Computed values

1. boron nitride, B knock-on, hexagonal BN structure, bonded to 3 N, 192-atom cell at 0 K, at r2SCAN+rVV10's lattice, kicked about 3° off [11-20], 33° from pointing at a bonded neighbour, on a line that passes 0.1 Å from the B atom 2.5 Å ahead, one trajectory after a recoil of 81 eV: r2SCAN molecular dynamics distance of the struck atom from its site (at 2.08 fs) 0.76 Å, distance of the struck atom from its site (at 3.02 fs) 1.06 Å, distance of the struck atom from its site (at 4.75 fs) 1.58 Å, distance of the struck atom from its site (at 7.01 fs) 2.11 Å, distance of the struck atom from its site (at 10.06 fs) 2.22 Å, distance of the struck atom from its site (at 15.5 fs) 2.03 Å
2. WS2, recoiling S atom, 2H polytype, bonded to 3 W, 150-atom cell at 0 K, at r2SCAN+rVV10's lattice, kicked along [-0.18 -0.82 1 0.12], 50° from pointing at a bonded neighbour, on a line that passes 0.8 Å from the W atom 3.9 Å ahead, one trajectory after a recoil of 11.9 eV: r2SCAN molecular dynamics distance of the struck atom from its site (at 42.22 fs) 1.94 Å, distance of the struck atom from its site (at 60.51 fs) 2.14 Å, distance of the struck atom from its site (at 92.26 fs) 2.16 Å, distance of the struck atom from its site (at 133.67 fs) 1.61 Å, distance of the struck atom from its site (at 199.03 fs) 2.16 Å, distance of the struck atom from its site (at 294.58 fs) 1.77 Å
3. gallium antimonide (space group #216), Sb knock-on, single 13.1 eV recoil event, 4 Ga nearest neighbours, 144-atom supercell at 0 K, initial velocity ~3° from [100] and 52° from the vector to one of those neighbours, aimed to miss the Ga atom 4.7 Å ahead by 2.0 Å: r2SCAN molecular dynamics distance of the struck atom from its site (at 7.68 fs) 0.35 Å, distance of the struck atom from its site (at 10.2 fs) 0.46 Å, distance of the struck atom from its site (at 15.39 fs) 0.68 Å, distance of the struck atom from its site (at 23.66 fs) 1.01 Å, distance of the struck atom from its site (at 35.94 fs) 1.46 Å, distance of the struck atom from its site (at 53.35 fs) 2.01 Å
4. GaN (space group P63mc), recoiling N atom, wurtzite structure, bonded to 4 Ga, 192-atom cell at 0 K, kicked along [0.11 0.08 -0.19 -1], 10° from pointing at a bonded neighbour, on a line that passes 0.3 Å from the Ga atom 1.9 Å ahead, one trajectory after a recoil of 32.6 eV: r2SCAN molecular dynamics distance of the struck atom from its site (at 293.44 fs) 3.52 Å, distance of the struck atom from its site (at 437.3 fs) 4.09 Å, distance of the struck atom from its site (at 658.34 fs) 4.32 Å
5. antimony(III) telluride, Te knock-on, tetradymite structure, PKA bonded to 6 Sb, 140-atom supercell at 0 K, r2SCAN+rVV10 lattice constants, recoil direction [0.61 -1 0.39 -0.08], 37° off the nearest bond direction, impact parameter 1.6 Å to the Te atom 4.0 Å ahead, single trajectory at a PKA energy of 20.6 eV: r2SCAN molecular dynamics distance of the struck atom from its site (at 884.64 fs) 2.10 Å, distance of the struck atom from its site (at 1319.64 fs) 0.40 Å
6. SiC (space group P63mc), recoiling C atom, 4H polytype, on one of the polytype's inequivalent sites, bonded to 4 Si, 192-atom cell at 0 K, kicked about 3° off [10-10], 59° from pointing at a bonded neighbour, on a line that passes 0.7 Å from the Si atom 3.5 Å ahead, one trajectory after a recoil of 32.6 eV: r2SCAN molecular dynamics distance of the struck atom from its site (at 270.34 fs) 5.90 Å